1. (100) surface of Si0.5Ge0.5 in the 2×1 reconstruction with one H at each end of every dimer, etch step (*Ge)Si(OH)3 + H2O(g) → *GeH + Si(OH)4(g) (H2O breaking the last Si-Ge back bond; once the site has reacted with 2 H2O), at the Si that starts bonded to O at 1.63, O at 1.64, O at 1.64 and Ge at 2.39 Å, whose 2.39 Å bond breaks, 1.22 nm² cell: r2SCAN+rVV10 (remark: one random arrangement of the alloy) Si-O distance at the transition state (a bond that the reaction forms) 1.90 Å, Ge-H distance at the transition state (a bond that the reaction forms) 3.12 Å, oxygen–hydrogen separation in the transition state for the bond that breaks 1.00 Å, silicon–germanium separation in the transition state for the bond that breaks 2.78 Å
2. WSi2 (#139), free-standing (110) nanofilm (thickness 0.68 nm), 3 atomic layers, with 5.6 N atoms/nm² adsorbed in an ordered layer on the top face, 300 K, current along [1-10]: PBEsol on rescaled r2SCAN geometries (remark: not checked against measurements) ballistic conductance normalised to width 6.20 G₀/nm, specific ballistic conductance Gb/A 0.705 ×10¹⁵ S/m², area-normalized ballistic conductance relative to bulk 5.13, CRTA conductivity divided by the bulk value at identical τ 2.29, fraction of the adsorbate-free film's ballistic conductance along the same lattice direction 0.845
3. 3C-SiC (F-43m), Nb on C's site, charge +1, Nb relaxed off the site, no free-carrier scattering, 1e20 defects/cm³: PBEsol (partly with r2SCAN force constants) + T-matrix and Boltzmann transport (remark: the same calculation in r2SCAN missed its lab check on dopants that give free carriers; the defect's scattering is probably a little low; may not be converged in the phonon mesh; from a small supercell, whose images affect the defect strongly) κL at 200 K 196 W/mK, κL at 400 K 120 W/mK, κL at 600 K 89.5 W/mK
4. antipolar Pbca ZrO2 co-doped with 3.12% La and 3.12% Al on the cation sublattice and charge-compensated by 1.56% vacancies on the O sublattice, stress-free, one quasi-random Zr30LaAlO63 cell: GGA-PBEsol (remark: not checked against measurements) energy relative to the polar orthorhombic Pca2_1 phase -14.8 meV per formula unit
5. pseudomorphic Ru film on Ag(111): r2SCAN+rVV10 lattice mismatch strain with respect to the film's own hcp (0001) (positive for a film in tension) 6.9 %
6. gas-phase ion-pair formation e⁻ + IrCp(py) → Ir(py)⁺ + Cp⁻ + e⁻, py: pyridine: r2SCAN-D4//ωB97X-D3(BJ) (remark: not checked against measurements) thermochemical threshold Eth(0 K) 9.88 eV
7. a-InGaZnO (In:Ga:Zn = 1:3:6), In atom (bonded to 5 O; 2.72 Å from the defect) at interstitial H (charge -1; as a hydroxyl; nearest metals Ga at 2.4 Å, Zn at 2.6 Å, In at 2.7 Å, In at 2.7 Å and Zn at 3.0 Å): r²SCAN (remark: not checked against measurements; a learned potential made the glass; metals trap two of the electrons, and in HSE06 such forms are almost never as stable as charge +1; without the cell's charged background, about 0.2 eV higher per unit of positive charge; with the core hole its sign may differ) initial-state In 1s binding energy relative to the average for indium in the defect-free film 0.02 eV, initial-state chemical shift of the In 1s XPS binding energy from the same atom's defect-free value 0.10 eV
8. reduced-density amorphous InGaZnO4 (ρ = 5.24 g cm⁻³), In atom (with a share of the trapped electrons; neighbours O at 2.08, 2.16 and 2.22 Å; nearest metal In at 2.86 Å; 2.65 Å from the defect) at interstitial H (charge -1; as a hydroxyl; nearest metals Zn at 2.4 Å, In at 2.6 Å, In at 3.0 Å, Ga at 3.2 Å and Ga at 3.2 Å): r²SCAN (remark: such values missed their lab check, which had only other elements; a learned potential made the glass; metals trap two of the electrons, and in HSE06 such forms are almost never as stable as charge +1; includes a lasting rearrangement of the glass) ¹¹⁵In nuclear quadrupole coupling constant (C_Q) -371 MHz, EFG asymmetry parameter η 0.56
9. displacement of one H2O from [Fe(CN)(H2O)5]²⁺(aq) by CN⁻(aq) to form [Fe(CN)2(H2O)4]⁺(aq), ligand, in any protonation state: cyanide: ωB97M-V/SMD//B3LYP-D4 with 12 explicit outer waters (remark: this method missed its lab check; the method's mean absolute error on like measurements is 1.8 log units; a structure keeps a stray imaginary mode) log₁₀ K_bind (25 °C) 3.9, standard Gibbs free energy of reaction at 25 °C -22.4 kJ mol⁻¹
10. C in place of one N atom 0.8 Å below the N-terminated ε-TaN(10-11) surface: r2SCAN+rVV10 on rescaled rev-vdW-DF2 geometries (remark: the same calculation in rev-vdW-DF2 missed its lab check on pure metals) substitution energy (C taken from gaseous CH4 minus 2 H2, N returned to gaseous NH3 minus 3/2 H2) 2.27 eV
11. formation of H2 and GeF(OH)3 from HF and GeH(OH)3 in aqueous solution, undissociated molecules at 1 mol/L in pure water, no explicit solvent: ωB97M-V/C-PCM//B3LYP-D4 (remark: checked against only a few measurements) reaction free energy at 25 °C -42.1 kJ mol⁻¹
12. the reaction CHC* → CH* + C* on Co/Si-terminated CoSi(100) precovered with 12.8 Si per nm², 1.17 nm² cell: rev-vdW-DF2 (remark: this method missed its lab check on clean surfaces' barriers; the barrier may be too high, as the path starts above the reactants' lowest state) transition-state energy relative to the adsorbed reactant 1.35 eV, change in transition-state energy from the clean surface, with both energies relative to the gas -0.15 eV
13. amorphous Al2O3, reaction Al-O + NH3 → Al-NH2 + H-O of one molecule with one Al-O bond, at one 1.77 Å bond picked as typical, with the attacked Al bonded to 4 O, and the leaving O to 3 Al at angles of 115° and 118° to the bond: r2SCAN+rVV10 (remark: a learned potential made the glass; other bonds change too) ΔE_ZPE (free gas + empty glass → pre-reactive complex) 0.18 eV
14. the reaction SiFI* → SiI* + F* on Ni-terminated δ-Ni2Si(100) (axes b < a < c): RPBE//rev-vdW-DF2 (remark: an adsorbate has partly split) transition-state energy relative to the adsorbed reactant 1.36 eV
15. OH-terminated amorphous SiO2 (4.1 OH nm⁻²), MoO2Cl2 adsorbed on a full inhibitor layer of methanesulfonic acid (bound by MeSO3H + OH* → CH3SO3* + H2O; 3.4 per nm²), less one molecule per cell,, 1.45 nm² cell, gas at 10 Pa: transition-state theory on r2SCAN+rVV10 (remark: not checked against measurements; one patch of a glass that a learned potential made; the slab has a lower form; with estimated vibrations) log10 of the equilibrium fractional coverage of the molecular (non-dissociated) precursor state at 400 °C, ignoring its reactions -8.0
16. the gas-phase dissociative ionization e⁻ + Me2NNH2 → CH3N(CH2)NH2⁺ + H + 2 e⁻, parent molecule: 1,1-dimethylhydrazine: r2SCAN-D4//ωB97X-D3(BJ) thermochemical threshold Eth(0 K) 9.38 eV